DFT results

Crystal & Symmetry & Method & Modulus of rigidity (G) [GPa] & Young's modulus E [GPa] & ν & Theoretical density [g/cm³] & Inverse volume compressibility [GPa] & Universal anisotropy index A^U & observed \\
\hline
VFeCoNi & Pmmm & r2SCAN & 111 & 278 & 0.25 & 8.25 & 182 & 1.2 & - \\
U$_2$(C$_2$O$_4$)F$_6$·2H$_2$O & C2/c & r2SCAN+U & 29.2 & 74.1 & 0.27 & 5.25 & 42.3 & 2.7 & - \\
MoGeSi & P4/nmm & r2SCAN & 141 & 337 & 0.20 & 7.26 & 185 & 0.12 & - \\
ErSi$_2$ & Cmcm & r2SCAN & 58.8 & 145 & 0.23 & 6.35 & 88.2 & 1.0 & ErSi2 (P6/mmm): density 7.257 g/cm³ (X-ray) \\
BaMnV$_2$O$_8$ & P$\bar{3}$ & r2SCAN+U & 37.0 & 85.0 & 0.15 & 4.16 & 39.0 & 0.63 & - \\
La4Au & I4/mmm & r2SCAN & 19.3 & 49.3 & 0.28 & 7.37 & 36.7 & 0.74 & - \\
MoRh8 & I4/mmm & r2SCAN & 161 & 406 & 0.26 & 12.2 & 283 & 0.36 & - \\
Y$_2$Ru & I4/mmm & r2SCAN+rVV10 & 31.2 & 80.6 & 0.29 & 6.19 & 61.9 & 1.7 & - \\